Calculated properties

Ta3TiV2Cu2 in Pmm2 / r²SCAN+D3(BJ) / volume 15.0 Å³/atom
trigonal Be5 Mg1 S2 Te4 in P3m1, no. 156 / DFT (PBEsol) / formation energy -0.52 eV/atom
tetragonal As1 Na1 O4 Zn1 in I-4, no. 82 / SevenNet-0 (machine-learned potential) / formation energy -1.57 eV/atom
V5Pd in Cmmm / DFT (PBEsol) / elastic Debye temperature 457.1 K
orthorhombic Al3 As6 Ga5 Sb2 in Amm2, no. 38 / TM / hole mass (harmonic mean over directions) 0.308 m_e
Sr2Ca4P3At3 in C2/m / DFT (r2SCAN) / formation energy -1.65 eV/atom
rhombohedral lithium scandium niobium oxide (LiSc2NbO6) in R3, no. 146, +3% biaxial strain in the (0001) plane / MACE-MPA-0 (machine-learned potential) / energy relative to the unstrained cell 18.04 meV/atom / mean in-plane stress, positive in tension 7.754 GPa
InZnGaAl2 in I4mm / DFT (PBEsol) / formation energy 0.05 eV/atom
cubic palladium thallium bromide (PdTl2Br6) in Fm-3m, no. 225 / B1WC (remark: without LO-TO splitting) / highest zone-center phonon 275 cm-1
beta-NiAl, -1% uniaxial strain along [110] / optB88-vdW / density of states within about 0.2 eV of the Fermi level 0.416 states/eV per atom / mean Fermi velocity 7.046 10⁵ m/s / energy relative to the unstrained cell 0.776 meV/atom / uniaxial stress, positive in tension -2.104 GPa
orthorhombic intermetallic Ba2MgBi2 in Cmc2_1, no. 36 / PET-MAD-S 1.6 (machine-learned potential) / formation energy -1.03 eV/atom
YAl3 in R-3m / rSCAN / density of states within about 0.4 eV of the Fermi level 0.297 states/eV per atom
hexagonal intermetallic SrCuPb in P6_3/mmc, no. 194 / PET-MAD-S 1.6 (machine-learned potential) / volume 27.6 Å³/atom
Ti2InC MAX phase, +1.2% biaxial strain in the (10-10) plane / DFT (r2SCAN) / resistivity at 300 K 12.7 μΩ cm [observed: unstrained Ti2InC (P63/mmc): resistivity 20 μΩ cm (300 K)]
hexagonal manganese oxide (MnO) in P6_3mc, no. 186, on the lattice of CdO / r²SCAN+SOC / largest spin moment on one atom 4.552 μB / largest orbital moment on one atom, in size 0.001 μB [observed: unstrained MnO (Fm-3m): ordered moment 5 μB (for Mn, neutron diffraction)]
LaIr2B2C in I4/mmm / MACE-MPA-0 (machine-learned potential) (remark: without LO-TO splitting) / highest zone-center phonon 1160 cm-1
cubic intermetallic Hf2RuPd in Fm-3m, no. 225 / DFT (PBEsol) / lowest optical phonon at the zone centre (negative if imaginary) 114.9 cm⁻¹
cubic intermetallic AuLi in P2_13, no. 198 / DFT (r2SCAN) / computed band gap 0.00 eV
rhombohedral Al5 As1 N2 P2 in R3m, no. 160, -3% uniaxial strain along [1-100] / DFT (r2SCAN) / volume 16.3 Å³/atom
monoclinic copper titanium sulfide (Cu2TiS3) in C2/m, no. 12 / hybrid DFT (HSE06) / mean distance from the Ti site to its 9 nearest neighbours 2.593 Å
PbSi7 in Cm / DFT (PBEsol) / density of states within about 0.2 eV of the Fermi level 0.062 states/eV per atom
orthorhombic nickel palladium sulfide (Ni2PdS4) in Cmmm, no. 65 / hybrid DFT (HSE06) / volume 15.5 Å³/atom
tetragonal Be2 Ge1 P4 Si1 in I-4, no. 82 / PBE0 / computed band gap 2.23 eV
hexagonal C2 P1 Zr3 in P6_3/mmc, no. 194 / N12 / computed band gap 0.00 eV